formula & symmetry & system & functional & result \\
\hline
AGSe & I-42d, tetragonal & in the unit cell of AgGaS2 & r²SCAN & mean distance to the nearest neighbour 2.370 Å; mean distance from the Se site to its 4 nearest neighbours 2.416 Å \\
LaLuV2O8 & I-4m2, tetragonal & in the unit cell of LuInV2O8 & HSE06 & mean distance to the nearest neighbour 1.765 Å; mean distance from the La site to its 8 nearest neighbours 2.376 Å \\
Ba2Al3Si & P-6m2, hexagonal & in the unit cell of Ba2Ga3Si & r²SCAN & mean distance to the nearest neighbour 2.859 Å; mean distance from the Al site to its 3 nearest neighbours 2.498 Å \\
VRh2Cu & Ama2, orthorhombic & in the unit cell of VRh2Pt & r²SCAN & mean distance to the nearest neighbour 2.623 Å; mean distance from the Cu site to its 12 nearest neighbours 2.685 Å \\
LiFe2IO6 & R3, rhombohedral & in the unit cell of LiNi2IO6 & HSE06 & mean distance to the nearest neighbour 1.930 Å; mean distance from the Fe site to its 6 nearest neighbours 2.001 Å \\
Al2Se2Te & I41md & -4.5% uniaxial strain along [100], other dimensions held & r²SCAN & mean distance to the nearest neighbour 2.437 Å; shortest distance from Te to its first shell of neighbours 2.546 Å; longest distance from Te to its first shell of neighbours 2.568 Å \\
CsSiS3 & P-1 & +1.5% uniaxial strain along [100], other dimensions held & r²SCAN & mean distance to the nearest neighbour 2.427 Å; shortest distance from S to its first shell of neighbours 2.148 Å; longest distance from S to its first shell of neighbours 2.428 Å \\
silver trifluoride & P6_322, hexagonal & in the unit cell of CuF3 & r²SCAN & mean distance to the nearest neighbour 1.970 Å; mean distance from the Ag site to its 6 nearest neighbours 1.970 Å \\
LaPd4Au & Cmmm, orthorhombic & in the unit cell of LaPd4Cu & r²SCAN & mean distance to the nearest neighbour 2.668 Å; mean distance from the Au site to its 8 nearest neighbours 2.642 Å \\
L12 Pd3Sn & - & +1.5% (111) biaxial strain, out-of-plane dimension fixed & r²SCAN & mean distance to the nearest neighbour 2.843 Å; shortest distance from Sn to its first shell of neighbours 2.843 Å; longest distance from Sn to its first shell of neighbours 2.872 Å \\
Sr6ZrSe8 & Fm-3m, cubic & in the unit cell of Ca6ZrSe8 & r²SCAN & mean distance to the nearest neighbour 2.834 Å; mean distance from the Sr site to its 6 nearest neighbours 2.951 Å \\
KInS2 & R3m, rhombohedral & in the unit cell of TlInS2 & r²SCAN & mean distance to the nearest neighbour 2.794 Å; mean distance from the K site to its 6 nearest neighbours 3.204 Å \\
HfPt2Ga & P6_3/mmc, hexagonal & in the unit cell of TiPt2Ga & r²SCAN & mean distance to the nearest neighbour 2.599 Å; mean distance from the Hf site to its 8 nearest neighbours 2.790 Å \\
LiLuNiSn & F-43m, cubic & +2% (001) biaxial strain, out-of-plane dimension fixed & HSE06 & mean distance to the nearest neighbour 2.825 Å; shortest distance from Sn to its first shell of neighbours 2.825 Å; longest distance from Sn to its first shell of neighbours 2.825 Å \\
Cs2SrPb2Se4 & C2/m, monoclinic & -1.5% (001) biaxial strain, out-of-plane dimension fixed & r²SCAN & mean distance to the nearest neighbour 2.980 Å; shortest distance from Cs to its first shell of neighbours 3.562 Å; longest distance from Cs to its first shell of neighbours 4.504 Å \\
silicon carbide & Cmmm, orthorhombic & shear strain of +2.25% between the [010] and [100] directions & r2SCAN+D3(BJ) & mean distance to the nearest neighbour 1.620 Å; shortest distance from C to its first shell of neighbours 1.370 Å; longest distance from C to its first shell of neighbours 1.370 Å \\
WRu & R3, rhombohedral & in the unit cell of WMo & r²SCAN & mean distance to the nearest neighbour 2.558 Å; mean distance from the Ru site to its first shell of neighbours 2.901 Å \\
B2 TiCo & Pm-3m, cubic & +3% (110) biaxial strain, out-of-plane dimension fixed & r²SCAN & mean distance to the nearest neighbour 2.613 Å; shortest distance from Ti to its first shell of neighbours 2.613 Å; longest distance from Ti to its first shell of neighbours 2.664 Å \\
Ga3Al2P3Sb2 & R3m & on the lattice of Ga3Al2P3As2 & r²SCAN & mean distance to the nearest neighbour 2.345 Å; mean distance from the Sb site to its 4 nearest neighbours 2.503 Å \\
NbMo2Se2Te4 & P3m1, trigonal & -4.5% (0001) biaxial strain, out-of-plane dimension fixed & r2SCAN+rVV10 & mean distance to the nearest neighbour 2.652 Å; shortest distance from Se to its first shell of neighbours 2.573 Å; longest distance from Se to its first shell of neighbours 2.575 Å \\
Ga2Al2N3P & P3m1, trigonal & +1.6% (0001) biaxial strain, out-of-plane dimension fixed & r²SCAN & mean distance to the nearest neighbour 1.974 Å; shortest distance from Ga to its first shell of neighbours 1.979 Å; longest distance from Ga to its first shell of neighbours 2.212 Å \\
Ca2Cu3Sn & R-3m, rhombohedral & in the unit cell of Ca2Pt3Sn & r²SCAN & mean distance to the nearest neighbour 2.848 Å; mean distance from the Cu site to its 12 nearest neighbours 3.005 Å \\
Ni2PtMn & P4/mmm, tetragonal & in the unit cell of Ni2PtPd & r²SCAN & mean distance to the nearest neighbour 2.610 Å; mean distance from the Mn site to its 12 nearest neighbours 2.643 Å \\
BaCu2O2 & I4_1/amd, tetragonal & shear strain of +1.5% between the [100] and [001] directions & HSE06 & mean distance to the nearest neighbour 1.993 Å; shortest distance from O to its first shell of neighbours 1.833 Å; longest distance from O to its first shell of neighbours 1.837 Å \\